the reaction CCHC* → CHC* + C* on Ru(10-11) was studied in optB88-vdW//rev-vdW-DF2 (remark: the same calculation in rev-vdW-DF2 missed its lab check), where its activation energy from the adsorbed reactant equals 0.31 eV.

Within optB88-vdW//rev-vdW-DF2, the dissociation step CH3C(CH2)CH2(ad) → C(CH2)3(ad) + H(ad) on the Mo(111) facet (tmm: trimethylenemethane) (remark: the same calculation in rev-vdW-DF2 missed its lab check) is found to have an activation energy from the adsorbed reactant of 0.42 eV.